HSE06 run on GaTi₂C MAX phase, Br incorporated on the C sublattice, 1 in 8 (remark: doubtful) finished: substitution energy = 4.41 eV
rVV10 run on Li₂O, film with its surfaces parallel to the (311) planes, about 14 Å thick, with Ag for the outermost Li finished: ionization energy = 4.97 eV
PBEsol run on Fe4Pt2Pd2Ni, (100) film, about 11 Å thick (on the ordered crystal's own axes), with Mn for the outermost Pd finished: work function = 4.22 eV
r²SCAN run on ZrRuPdGa (space group I-4m2) finished: density of states within about 0.4 eV of the Fermi level = 0.320 states/eV per atom
r²SCAN run on V₂Mg₂O₇(110) slab (space group C2/m, monoclinic), 15.1 Å film finished: ionization energy = 7.78 eV
BEEF-vdW run on Ti4BiN2S (space group P-6m2), (11-20) surface, 8.0 Å film finished: density of states within about 0.2 eV of the Fermi level = 0.692 states/eV per atom
SCAN+rVV10 run on HfZrAuAg (space group P4mm), (110) surface, 12.2 Å film finished: density of states within about 0.2 eV of the Fermi level = 0.614 states/eV per atom
PBEsol run on Cu₅In (space group Pm, monoclinic) finished: density of states within about 0.4 eV of the Fermi level = 0.307 states/eV per atom